Computed values

the aqueous cleavage of the Cd-Te bond of Cd(OH)(H2O)2-TeH (a cluster model of CdTe) by HBr (3 further explicit waters, etchant at 1 mol/L, its parts already together, a path on which the metal first binds the new group) was studied in LC-ωPBE-D3(BJ)/SMD//B3LYP-D4 (remark: this method missed its lab check; a structure keeps a stray imaginary mode; includes the metal's uptake of water; the metal may hold too few waters), where its relative Gibbs energy of the pre-reactive complex (25 °C, separated reactants as zero) equals -68.9 kJ/mol, its G(TS1) − G(separated reactants) for Cd–Br formation at 25 °C equals -55.6 kJ/mol, its G(intermediate) − G(separated reactants) at 25 °C (bond intact, new non-aqua ligand on the metal) equals -87.8 kJ/mol, its second-transition-state Gibbs free energy relative to the reactant asymptote, Cd-O forms and Cd-Te breaks, 25 °C equals -37.6 kJ/mol and its Gibbs energy ΔG of the post-reactive complex relative to the reactants at infinite separation (25 °C) equals -45.7 kJ/mol.
Within ωB97M-V/C-PCM//B3LYP-D4, the combined attack of H3PO4(aq) and H3O⁺(aq) that cleaves the Si–N bond in silicon nitride modeled as the cluster Si(NHSiH3)3-NH2 (3 further explicit waters, etchant at 1 mol/L, its parts already together, associative path) (remark: this method missed its lab check) is found to have a relative Gibbs energy of the pre-reactive complex (25 °C, separated reactants as zero) of -6.7 kJ/mol, a G(TS1) − G(separated reactants) for Si–O formation at 25 °C of 5.5 kJ/mol, a Gibbs free energy of the first intermediate (adduct) relative to the separated reactants at 25 °C of -1.7 kJ/mol, a Gibbs free energy of the second transition state (H transfer) relative to the separated reactants at 25 °C of -1.5 kJ/mol, a ΔG(separated reactants → adduct Int2) at 25 °C of -35.7 kJ/mol and a ΔG(TS3, Si–N cleavage) vs. separated reactants at 25 °C of -25.4 kJ/mol.